Simulation summary

Formula, Symmetry, System, Functional, Remark, Result, measured
Hg2STe, P3m1, -, Stillinger-Weber (force field), -, volume 29.0 Å³/atom, -
LiFeZr2O6, "R3, no. 146", -, MACE-MPA-0 (machine-learned potential), -, lowest optical phonon at the zone centre (negative if imaginary) 150.2 cm⁻¹, -
MgNiCuZn, "F-43m, no. 216", -, DFT-PBEsol, -, lowest optical phonon at the zone centre (negative if imaginary) 137.7 cm⁻¹, -
Cu3N, "Pm-3m, no. 221", -1.5% uniaxial strain along [111], DFT (LDA), doubtful: the gap is so narrow that the bands may be crossed or inverted, calculated band gap 0.13 eV, "unstrained Cu3N (anti-ReO3, Pm-3m): optical gap 1.92 eV (UV-vis absorption)"
Sr3CaMg2, "P4/mmm, no. 123", -, AM05, -, density of states within about 0.2 eV of the Fermi level 0.978 states/eV per atom, -
Cd3Se2Te, Imm2, -, hybrid DFT (HSE06), -, calculated band gap 1.30 eV, -
K2CaI3Br, Cm, -, DFT (r2SCAN), -, mean distance from Br to its nearest neighbour 2.938 Å; mean distance from I to its nearest neighbour 3.121 Å, -
Hg2Zn3S5, "R3m, no. 160", -, hybrid DFT (HSE06), -, calculated band gap 1.56 eV, -